DFT results

WMoSi4 (space group Cmmm), (100) surface, 11.2 Å film by vdW-DF-cx → average DOS within approximately ±0.2 eV of the Fermi level 0.417 states/eV per atom
Mg2Cd2S3Se (space group Cmmm), neutral oxygen at an interstitial site, -1% biaxial strain in the (010) plane ({001} in the parent tetragonal cell), 32-atom supercell by DFT-PBE → max. displacement of host atoms 0.695 Å
α-cristobalite SiO2, (001) facet, 7.1 Å thick film by HSE06@PBE → IP 9.54 eV; vs experiment: SiO2 (amorphous): ionisation energy = 9.4 eV
C (space group Fd-3m), (110) surface, 20.1 Å film, hydrogen-capped by HSE06@PBE → theoretical band-gap energy 2.68 eV; vs experiment: bulk C (diamond, Fd-3m): band gap = 5.5 eV (300 K)